Ge1 Ni4 Y1 (space group Cmmm); GGA-PBEsol; mean atomic volume: 14 Å³/atom
Ti2Te (space group P63/mmc); HSE; mean atomic volume: 20 Å³/atom
AlNbO4 (space group Cmmm); r²SCAN0; calculated band gap Eg: 4.1 eV
ordered HfPtGe0.5Sn0.5 (space group R3m); PET-MAD-S 1.6 (machine-learned potential) (remark: without LO-TO splitting); highest Γ-point phonon frequency: 188 cm^-1